## ordered PdSn0.5Ge0.5 (P21/m, #11)
r²SCAN results
free-carrier plasma energy without interband screening: 5.09 eV
smallest principal Drude plasma energy ħω_p: 4.55 eV
energy of the lowest plasmon mode: 15.96 eV
plasmonic FOM (−Re ε/Im ε) at 633 nm: 0.16
absorptance averaged over the solar spectrum in the opaque limit: 39 %
T_vis of a 10 nm film: 22 %

## SrCaMg2In2 (P-3m1)
r²SCAN results
free-carrier plasma energy without interband screening: 3.50 eV
energy of the lowest plasmon mode: 10.70 eV
plasmonic FOM (−Re ε/Im ε) at 633 nm: 0.31
absorptance averaged over the solar spectrum in the opaque limit: 42 %
T_vis of a 10 nm film: 32 %
width of the photon-energy range with hyperbolic dispersion: 0.00 eV

## Zr2Ir5Ga (Pbam, #55)
r²SCAN results
free-carrier plasma energy without interband screening: 2.66 eV
smallest principal Drude plasma energy ħω_p: 2.40 eV
energy of the lowest plasmon mode: 14.43 eV
absorptance averaged over the solar spectrum in the opaque limit: 45 %
T_vis of a 10 nm film: 16 %
width of the photon-energy range with hyperbolic dispersion: 0.00 eV

## SrPt2GeSb (P21/m)
r²SCAN results
free-carrier plasma energy without interband screening: 4.61 eV
smallest principal Drude plasma energy ħω_p: 3.13 eV
energy of the lowest plasmon mode: 13.28 eV
plasmonic FOM (−Re ε/Im ε) at 633 nm: 0.54
absorptance averaged over the solar spectrum in the opaque limit: 40 %
T_vis of a 10 nm film: 39 %